Within DD-PBE0 on HSE06 geometries, Zr on Si's site in α-quartz SiO2 in P3221 (charge -1, spin 1/2, about C2 symmetry, nucleus: O with 2 Si at 1.61 to 1.62 Å, 3.52 Å from the atom with the most spin, mean of 2 alike) (remark: a lower, rearranged state exists) is found to have a Fermi contact hyperfine coupling a$_{iso}$ of ¹⁷O of -7.94 MHz, a ¹⁷O dipolar hyperfine coupling T (A∥ = a$_{iso}$ + 2T) of -0.59 MHz, a ¹⁷O C$_Q$ of -5.60 MHz and a Voronoi spin population of the atom of 0.015 electrons.